Calculated properties

Crystal, Space group, Theory, Remark, Formation enthalpy [eV atom⁻¹]
cubic Co1 In1, Pm-3m, MACE-MPA-0 (machine-learned potential), -, 0.12
tetragonal Cu1 Rh2 Ru1 Sc8, I4/mmm, DFT (PBEsol), -, -0.44
monoclinic Se2 Sn3 Te1, P21/m, MACE-MPA-0 (machine-learned potential), -, -0.39
orthorhombic Br1 Cl2 F1 Pd1 Rb2, Amm2, DFT (LDA), doubtful: it includes the strain energy of another functional's geometry, -1.68
Zr6PtSb2, P-62m, SevenNet-l3i5 (machine-learned potential), -, -0.72
orthorhombic ordered TiSi0.5Ge0.5, Cmmm, DFT (LDA), -, -0.58
cubic Cl6 Cs2 Li1 Sc1, Fm-3m, DFT (PBEsol), -, -2.14
tetragonal Ga2 Ge1 Mg1 N4, I-42m, DFT (r2SCAN), -, -0.67
monoclinic Al1 Au1 S2, C2/c, rev-vdW-DF2, doubtful: it includes the strain energy of another functional's geometry, -0.82
CaScGe2, Amm2, MS-B86bl, doubtful: it includes the strain energy of another functional's geometry, -0.65
tetragonal Ga2 La1 Zr2, I4/mmm, hybrid DFT (HSE06), doubtful: it includes the strain energy of another functional's geometry, -0.47
rhombohedral ordered In2S0.5Se1.5Te, R3m, optB86b-vdW, doubtful: it includes the strain energy of another functional's geometry, -0.40